Calculated properties

formula  symmetry  case  functional  remark  result
Bi₂RuKO₆  R3, No. 146  biaxially strained by -1.2% in the (0001) plane  GGA-PBEsol  -  out-of-plane strain normal to (0001) 1.549 %
CuPt  Pmmn, No. 59  -  MEAM (force field)  doubtful: it relaxed to a cell whose proportions differ from the given one's by over 8%  cell volume per atom 14 Å³/atom
PtPdCo₄  Cm, No. 8  -  GGA-PBEsol  -  calculated bandgap energy 0.0 eV
CoRuW  P6₃/mmc, No. 194  -  PET-OMat-S (machine-learned potential)  -  lowest optical phonon frequency at Γ (imaginary shown as negative) 114.4 cm⁻¹
ZnNiFe₂N  P4/mmm, No. 123  -  GGA-PBEsol  -  B_0 198 GPa
GaTi₃C  Pm-3m, No. 221  biaxially strained by +1.5% in the (001) plane  r²SCAN  -  cell volume per atom 15 Å³/atom
PdPt2AgO6  Cmmm  +2.4% biaxial strain in the (001) plane, other dimensions held  GGA-PBEsol  -  electronic density of states near the Fermi level (within about 0.2 eV) 0.389 states/eV per atom; strain-induced change in total energy 18.29 meV atom⁻¹; average in-plane stress (tensile positive) 10.40 GPa
BiAl₂IrO₈  Cmmm, No. 65  lattice fixed to that of IrIn₂BiO₈  GGA-PBEsol  -  net magnetization 0.1 μ_B/atom
iridium diboride (IrB₂)  Pmmn, No. 59  under 15 GPa  r²SCAN  -  longest Ir bond length in the first coordination shell 2.227 Å; volumetric strain -4.687 %
SnSi₃S₈  C2, No. 5  -  HSE06  -  calculated density 2.619 g/cc; average nearest-neighbor distance 2.152 Å; cell parameter a 8.077 Å; length of lattice vector b 8.884 Å; cell length c 8.120 Å; interaxial angle β in the conventional cell 90.10 °
Sr₆CSCl₆  P4/mmm, No. 123  -  SevenNet-0 (machine-learned potential)  without LO-TO splitting  highest Γ-point phonon frequency 420 cm⁻¹
HgCd₇S₇Se  R3m, No. 160  -  r²SCAN  -  calculated smallest direct gap 0.602 eV
GeSi₄C₄Sn  I-4, No. 82  -  GGA-PBEsol  -  E_form 0.2 eV atom⁻¹
C₂₂H₂₄S₂  P-1, No. 2  -  r2SCAN+rVV10  doubtful  harmonic average of the effective mass of holes over crystal directions 3.173 mₑ
ZnNiRhMn  Pmmm, No. 47  -  LDA  without LO-TO splitting  highest Γ-point phonon frequency 293 cm⁻¹
HfCr2C2  R-3m  -  r²SCAN  -  cell volume per atom 11 Å³/atom